Within RPBE at r²SCAN's lattice, a H_i center in hexagonal lanthanum sesquioxide [P-3m1] (charge state +1, Cs symmetry) (remark: the structure may be metastable in r2SCAN) is found to have a bond length H-O (at the defect) of 0.982 Å and a distance H···O (to the nearest acceptor that the defect's H faces) of 1.965 Å.
Within optB88-vdW//rev-vdW-DF2, the elementary step CCHCH2CC* + * → CCH2CHC* + C* on Ir(111) (remark: the same calculation in rev-vdW-DF2 missed its lab check) is found to have an activation barrier from the adsorbed reactant of 1.25 eV.
gaseous SiCl3I (name: trichloroiodosilane) was studied in ωB97M-V without VV10//ωB97X-D3(BJ) (remark: not checked against measurements), where its mean static electronic polarizability equals 14.6 Å³.
vacancy-compensated Ba-doped Hf0.5Zr0.5O2 (monoclinic, P21/c) with 3.12% Ba on cation sites and 1.56% vacancies on O sites (in-plane lattice fixed to the polar phase's (001) plane at +1% biaxial strain, most stable orientation of this phase, one Zr16Hf15BaO63 special quasirandom structure) was studied in LDA (remark: not checked against measurements), where its shortest edge of the pseudocubic cell equals 5.049 Å, its middle edge of the pseudocubic cell equals 5.191 Å and its longest edge of the pseudocubic cell equals 5.269 Å.
The etch step (*O)3Si(OH) + HF(g) → (*O)3SiF + H2O(g) (HF replacing OH) on α-cristobalite SiO2(101) with 4.9 single Si-OH groups per nm² (1.63 nm² supercell) was studied in rev-vdW-DF2//r²SCAN+rVV10 (remark: not checked against measurements), where its adsorption energy before reaction (negative if bound) equals -0.63 eV, its reaction energy (from the separated reactants to the separated products) equals -0.20 eV, its reaction energy (from the separated reactants to the separated products, at the best site found) equals -0.30 eV, its reaction energy (from the separated reactants to the adsorbed products, before desorption) equals -0.53 eV and its desorption energy of the gaseous product equals 0.32 eV.
The etch step *RuF + *F → RuF2(g) (the Ru is an adatom, and takes F from the terrace) on Ru(0001) with 4.0×10¹⁴ F/cm² on its terrace (1.01 nm² supercell) was studied in rev-vdW-DF2//r²SCAN+rVV10 (remark: not checked against measurements), where its reaction energy (to the adsorbed products, before desorption) equals 0.34 eV and its reaction energy (to the adsorbed product in its lowest form found) equals 0.19 eV.
Within PBE0-D3(BJ)//ωB97X-D3(BJ), the reactant complex of the gas-phase ligand exchange AlH(CH3)2 + AlH(CH3)2 → AlH2(CH3) + Al(CH3)3 (S = 0) (remark: not checked against measurements) is found to have an enthalpy at 298 K relative to the separated reactants of -152.8 kJ/mol.
Within PBE0-D3(BJ)/SMD//B3LYP-D4 with no outer waters, the aqueous equilibrium [Sb(OH)4]⁻ + C2H2O4 ⇌ [Sb(C2O4)(OH)2]⁻ + 2 H2O (ligand, in any protonation state: oxalate) (remark: not checked against measurements, and ωB97M-V/SMD's mean absolute error on binding constants is 8.1 log units) is found to have a log10 of the equilibrium constant at 25 °C of 19.8.
Within HSE06 on r²SCAN geometries, an H atom (of a hydroxyl; nearest O at 0.969 and 2.25 Å; its O has Ga at 2.01 Å (which has 5 O), Ga at 2.10 Å (5 O), Ga at 2.17 Å (5 O)) at an O vacancy holding two H (charge +2; as one H on metal and a hydroxyl; the missing O was bonded to 1 In and 2 Ga; nearest metals Ga at 2.0 Å, In at 2.0 Å, Ga at 2.5 Å, Zn at 3.5 Å and Ga at 3.5 Å) in amorphous In-Ga-Zn oxide (In:Ga:Zn = 2:3:1) (remark: such values missed their lab check, which had only other elements; a learned potential made the glass) is found to have a quadrupole coupling C_Q of ²H of 0.289 MHz and a field-gradient asymmetry η of 0.03.
A Zn atom (bonded to 5 O at 1.90 to 2.27 Å) in amorphous InGaZnO4 with a low mass density of 5.53 g cm⁻³ (melt-quench model no. 4, without defects) was studied in HSE06 on r²SCAN geometries (remark: such values missed their lab check; a learned potential made the glass), where its quadrupole coupling C_Q of ⁶⁷Zn equals -22.4 MHz.
a free-standing (0001) film of 5 cation layers cut from layered hexagonal (P63/mmc) AlN (indexed on a 3.3 × 3.3 × 4.1 Å cell, bare) was studied in r²SCAN+rVV10 (remark: not checked against measurements), where its surface energy (mean of both faces) equals 1.18 J/m², its energy relative to the bulk wurtzite (P63mc) phase equals 486.6 meV per cation, its energy of the crystal that it was cut from relative to the bulk wurtzite (P63mc) phase equals 211.8 meV per cation and its magnitude of the difference between its faces' vacuum levels equals 0.00 eV.
Within scalar-relativistic CCSD(T), a pair of neutral Cl and Ca atoms in vacuum (lowest state identified, atoms colliding head-on, vs. initial relative kinetic energy) (remark: not checked against measurements) is found to have a distance of closest approach (at 3000 eV) of 0.2974 Å.